DFT results

Q: What does r2SCAN meta-GGA give for IInO6Sr (#149)?
A: The ρ is 5.297 g/cc, the mean nearest-neighbour distance is 1.992 Å, the a is 5.403 Å, the lattice parameter c is 5.275 Å and the average Sr-site bond length (6 nearest neighbors) is 2.544 Å.